Simulation summary

Ca4IrO6 in R-3c, C substituting for O, 1 in 24 by r²SCAN → substitutional energy 5.51 eV
Bi$_3$Se$_4$ in No. 166, substitutional sulfur on the selenium site (S$_{\mathrm{Se}}$) (6-fold site), 1/16 substitution by r2SCAN+SOC (remark: doubtful: it includes the strain energy of another functional's geometry) → substitutional energy 0.07 eV
Cd2B2O5 in P-1, Hg substituting for B (site 1 of 2), 1 in 8 by MACE-MPA-0+D3(BJ) (machine-learned potential) → substitutional energy 7.04 eV
WMo$_3$Se$_3$Te$_5$ in No. 1, substitutional bromine on the tellurium site (Br$_{\mathrm{Te}}$) (site 2 of 5), 1/10 substitution by rVV10 (remark: doubtful: the cell isn't fully relaxed) → substitutional energy 0.22 eV
chalcopyrite copper gallium diselenide, substitutional aluminum on the gallium site (Al$_{\mathrm{Ga}}$), 1/8 substitution by PET-OMAD-S (machine-learned potential) → substitutional energy -0.56 eV
Ca$_2$AgIn in No. 225, substitutional mercury on the silver site (Hg$_{\mathrm{Ag}}$), 1/8 substitution by HSE → substitutional energy -0.63 eV
Sc$_5$AlN$_6$ in No. 164, substitutional yttrium on the scandium site (Y$_{\mathrm{Sc}}$) (site 3 of 3), 1/20 substitution by r2SCAN+D3(BJ) → substitutional energy 1.28 eV
Ti$_4$InGeN$_2$ in No. 187, substitutional sulfur on the nitrogen site (S$_{\mathrm{N}}$), 1/8 substitution by LDA (remark: doubtful: it includes the strain energy of another functional's geometry) → substitutional energy 2.61 eV